[a thermal average over PBEsol's bands (fitted to HSE06's)] AgZn2GaSe4 (space group I-4), carriers: electrons: electron conductivity effective mass (HSE06) = 0.135 m₀
[r2SCAN] AcGaO3 (space group Pm-3m): calculated density = 9.31 g cm⁻³, energy relative to competing phases = -42 meV/atom, E_coh = 5.91 eV atom⁻¹
[r2SCAN] Mg15Ti2O14NF4 (space group P-3m1): formation energy from the elements = -3.0 eV atom⁻¹
[r2SCAN+rVV10, for the best-conducting or the mean polarisation] Tl3TaS2 (space group P-6m2) (remark: above a zero of ε1 at 4.67 eV that is too damped to count): energy of the first plasmon for the polarisation of highest conductivity or averaged over polarisations = 10.46 eV
[Boltzmann equation in r2SCAN+rVV10] Cs5SnAs2P (space group Pnma): relative coherence contribution to the lattice thermal conductivity at room temperature (BTE, r2SCAN) = 47.97 %, lattice thermal conductivity anisotropy ratio κ_max/κ_min at room temperature (BTE, r2SCAN) = 1.34, lattice thermal conductivity along the least conductive direction at room temperature (BTE, r2SCAN) = 0.24 W m-1 K-1, average phonon linewidth-to-frequency ratio at room temperature from the Boltzmann transport equation with r2SCAN = 6.40 %, isotropically averaged lattice contribution to the thermal conductivity at room temperature (vdW-corrected r2SCAN) = 0.28 W m-1 K-1
[Boltzmann equation in PET-MAD, on a structure that the potential relaxed and DFT didn't, with Na's mass set to 80] Na6MgBr8 (space group Fm-3m), temperature: 300, mass of: Na, mass: 80.0: relative coherence contribution to the lattice thermal conductivity at room temperature (BTE, machine-learned potential, mass of one element modified) = 27.79 %, 4ph share of the total scattering rate of heat-carrying phonons at room temperature (phonon BTE with an ML potential, mass substitution on one element) = 14.9 %, mean free path above which phonons carry half of the heat at room temperature (Boltzmann transport equation, machine-learned potential, altered mass for one element) = 6.2 nm, κ_lat(300 K) along the a axis from the BTE with MLIP force constants and mass substitution on one element = 0.75 W m-1 K-1, lattice thermal conductivity along the b axis at room temperature from the Boltzmann transport equation using a machine-learning potential with the atomic mass of one element changed = 0.75 W m-1 K-1, c-axis κ_L at room temperature (MLIP, phonon BTE, one element's mass modified) = 0.75 W m-1 K-1
[r2SCAN] Cu2MnGe (space group I4/mmm): K_0 = 116 GPa
[r2SCAN] Tb3Al (space group P6_3/mmc) (remark: 4f moments left out; the magnetic order is undecided): maximum local magnetic moment = 0.17 μB, magnetic polarization J = 0.08 T, Fermi-level spin polarization magnitude = 0.00 %